First-principles data

Pd2AgZn6 (P-62m) by SevenNet-0 (machine-learned potential) → lowest optical phonon frequency at Γ (imaginary shown as negative) 19.78 cm^-1
BaMgCdPAs (Cmc21) by MS0 → harmonic average of the effective mass of holes over crystal directions 0.306 m0
CuAuAg3 (C2/c) by MACE-MPA-0 (machine-learned potential) → ΔHf 0.02 eV/atom
CrZr2TaC4 (Cmmm), neutral C vacancy (next to 1 Cr, 1 Ta and 4 Zr), 32-atom cell by HSE06 → DOS near EF (about ±0.4 eV) 0.130 states/eV per atom, spin polarization around the Fermi energy -10.31 %, total spin moment per cell 10.55 μ_B, highest spin magnetic moment among all atomic sites 2.687 μ_B
Sc2Fe3Ir (R-3m), Ni substituting for Fe, 1 in 12 by PBEsol → lattice constant a 4.835 Å, c lattice constant 12.57 Å, average distance from the dopant site to its 6 nearest neighbors 2.484 Å, ΔV_atom/V_atom -0.097 %
PtNb2S6, neutral Nb vacancy in a sheet, 27-atom cell, chemical potentials of the pure elements by MS-B86bl (remark: doubtful: it includes the strain energy of another functional's geometry) → E_f 6.26 eV
Mg6Bi2N (Fm-3m) by MACE-MPA-0 (machine-learned potential) → GH 14.50 GPa, Young's modulus E in the Hill approximation 39.28 GPa, elastic stiffness constant C11 62.17 GPa, elastic stiffness constant C12 36.33 GPa, elastic stiffness constant C44 15.67 GPa, νH 0.354
Ti (titanium) (P6/mmm), Re on a lattice site (11-fold site), 1 out of 36 by HSE06 → DOS near EF (about ±0.4 eV) 0.637 states/eV per atom